Calculated properties

With GGA-PBE, we obtain for a 2D slab of InS an electron affinity of 4.7 eV.
With RPBE+D3, we obtain for a 2D slab of GeSSe (+1.6% biaxial strain in its plane) (remark: doubtful) an electron affinity of 5.5 eV.
With HSEsol, we obtain for a 2D slab of GeSe (+4.8% uniaxial strain along a shortest lattice vector) (remark: doubtful: the k-points may have missed a band edge, or a crossing of bands) an electron affinity of 3.6 eV.
Calculations on a 2D slab of BiSbSe3 with GGA-PBE yield an electron affinity of 4.9 eV.
With HSE03, we obtain for a 2D slab of PbMnCl2I2 (+4.8% biaxial strain in its plane) an electron affinity of 3.4 eV.
Calculations on a 2D slab of Zn2PCl with GGA-PBEsol (remark: doubtful) yield an electron affinity of 4.2 eV.
Calculations on a 2D slab of CdSn3O4 (+2% uniaxial strain in its plane, at right angles to a shortest lattice vector, other dimensions held) with HSE06@PBE (remark: doubtful) yield an electron affinity of 2.5 eV.
With GGA-PBE, we obtain for a 2D slab of BiOI (+3% uniaxial strain along a shortest lattice vector, other dimensions held) an electron affinity of 5.0 eV.
Calculations on a 2D slab of Ga3TeSeS (+1.5% biaxial strain in its plane) with PBE0@PBE yield an electron affinity of 3.5 eV.
Calculations on a sheet of TiF3 (+1% biaxial strain in its plane) with r²SCAN yield an electron affinity of 4.8 eV.
Calculations on a sheet of HfZrS4 (+3.6% uniaxial strain along a shortest lattice vector) with HSE06@PBE yield an electron affinity of 4.8 eV.
Calculations on a sheet of LiAlI4 with GGA-PBE yield an electron affinity of 4.3 eV.
With DFT-LDA, we obtain for a 2D slab of Sb2Se2Te (+1.6% biaxial strain in its plane) (remark: doubtful) an electron affinity of 5.2 eV.
Calculations on a sheet of InTe with GGA-PBEsol yield an electron affinity of 4.2 eV.
Calculations on a sheet of Bi2SbAsSe3Te3 with HSE (remark: doubtful) yield an electron affinity of 4.6 eV.
Calculations on a 2D slab of Sn3GeSSe7 with SCAN (remark: doubtful) yield an electron affinity of 5.5 eV.
With DFT-LDA, we obtain for a 2D slab of GeS (remark: doubtful: it relaxed to a cell whose proportions differ from the given one's by over 8%) an electron affinity of 3.5 eV.
With MS2, we obtain for a sheet of PbO an electron affinity of 2.0 eV.
With GGA-PBEsol, we obtain for a 2D slab of ZrNCl an electron affinity of 4.8 eV.
With r²SCAN, we obtain for a 2D slab of Ga2Sb4Te9 an electron affinity of 4.5 eV.
Calculations on a 2D slab of MgP2SnS6 (+0.8% biaxial strain in its plane) with HSE06@PBE yield an electron affinity of 3.5 eV.
With HSE06@PBE, we obtain for a sheet of As2Se3 (on the lattice of As2S3) an electron affinity of 3.5 eV.
Calculations on a 2D slab of HfVS4 (+4% biaxial strain in its plane) with MS2 yield an electron affinity of 6.3 eV.
With HSE06@PBE, we obtain for a 2D slab of CdF2 an electron affinity of 4.5 eV.